Crystal; Symmetry; System; Functional; Remark; Result
BeMg4SSe4; R3m, #160; -; DFT (r2SCAN); -; m_h* (harmonic average over directions) 0.650 mₑ
KGeNO; Pmmn, #59; -; MACE-MPA-0 (machine-learned potential); -; volume 13.3 Å³/atom
shirokshinite (KNaMg2Si4O10F2); -; -; r²SCAN+rVV10; -; calculated E_g^dir 6.135 eV
Ti2Pt2GeC; R3m, #160; -; DFT (LDA); -; m_h* (harmonic average over directions) 0.547 mₑ
Y2CuAgSn; Amm2; -; vdW-DF3-opt2; -; density of states N(E) averaged over approximately E_F ± 0.2 eV 0.717 states/eV per atom
CsRbK2Au2Sb2; Pm; -1.5% biaxial strain in the (001) plane, other dimensions held; DFT (r2SCAN); -; static ε_r 11.5
Ir4Ga3Zn; P4/mmm; -; DFT (LDA); -; calculated E_gap 0.00 eV
SnPb3C2Ge2; Pmm2, #25; -; DFT (r2SCAN); without LO-TO splitting; maximum zone-center phonon frequency (no LO-TO splitting) 463 cm-1
γ-titanium monoaluminide; P4/mmm, #123; [001] axis strained uniaxially by -1%; r²SCAN+rVV10; -; "density of states N(E) averaged over approximately E_F ± 0.2 eV 0.801 states/eV per atom; Fermi velocity averaged over the Fermi surface 4.071 10⁵ m/s; E_strain 0.734 meV/atom; applied uniaxial stress (σ > 0 for tension) -1.372 GPa"
SrMg3Ge2; Pn-3m; -; DFT (r2SCAN); -; "transverse wave speed c_T in a polycrystalline solid 2.306 km/s; Θ_D (elastic) 259.1 K"
Rb3CuI2; Immm, #71; ε_biax = +1.5% in the (001) plane, all other strains zero; r²SCAN+D3(BJ)-ATM; -; "E_strain 1.551 meV/atom; mean in-plane stress σ_∥ (positive = tensile) 0.338 GPa"
K5AuO2Se; P4/mmm, #123; -; HSE03+SOC; -; Θ_D (elastic) 210.4 K
CoRh; Amm2; -; MACE-MPA-0 (machine-learned potential); -; "Hill shear modulus 95.80 GPa; Hill Young's modulus E_H 250.4 GPa; Poisson's ratio (Hill) 0.307; polycrystalline longitudinal sound velocity 5.718 km/s; transverse wave speed c_T in a polycrystalline solid 3.017 km/s; Θ_D (elastic) 429.6 K"
BeAu2GeO4; I-4; -; HISS+SOC; -; volume 11.8 Å³/atom
ZnTiGa2; P4/mmm, #123; -; MS2; -; ΔE_f -0.45 eV per atom
B2AsSb; P-4m2, #115; -; PBEsol on HSE06 bands + SOC; -; "300 K electron mobility along the crystallographic c-axis 521.2 cm²/(V s); electron mobility along the stress direction at room temperature 521.2 cm²/(V s)"